| Compound | Symmetry | Case | Method | Remark | Result |
|---|---|---|---|---|---|
| ordered Hf$_{0.5}$Zr$_{0.5}$O$_2$ | Pc | $\mathrm{W_{Hf}}$-$\mathrm{F_{O}}$ pair, polar orthorhombic phase, Hf and Zr in alternate (001) planes, charge 0, spin 3/2, on the O site with 2 Hf and 1 Zr at a mean 2.11 Å, about C1 symmetry, nucleus: F with 1 W at 2.20 Å, 1 Zr at 2.28 Å, 1 Hf at 2.32 Å and 1 O at 2.52 Å, part of the defect, 2.2 Å from the atom with the most spin | HSE | - | atomic spin population (Voronoi partitioning) 0.074 electrons; l = 1 component of the spin population in the atom's PAW sphere 0.009 electrons |
| wurtzite aluminum nitride | - | $\mathrm{H_{i}}$-$\mathrm{Hf_{Al}}$ pair, charge +1, spin 1/2, about Cs symmetry, nucleus: Al with 4 N at 1.88 to 1.90 Å, 3.91 Å from the atom with the most spin, mean of 2 alike | DD-PBE0 on HSE06 geometries | this charge is never the stable one; the sign means little, as η is near 1 | e²qQ/h of ²⁷Al 2.00 MHz |